Calculations on a Ga atom (bonded to 4 O; 2.61 Å from the defect) at interstitial H (charge -1; as a hydroxyl; nearest metals Zn at 2.4 Å, Ga at 2.4 Å, Ga at 2.5 Å, Ga at 2.6 Å and In at 2.7 Å) in amorphous InGaZnO₄ with a low mass density of 5.53 g cm⁻³ with HSE06 on r²SCAN geometries (remark: such values missed their lab check; a learned potential made the glass; metals trap two of the electrons, and in HSE06 such forms are almost never as stable as charge +1; includes a lasting rearrangement of the glass) yield a ⁷¹Ga quadrupole coupling constant (C_Q) of 17.8 MHz.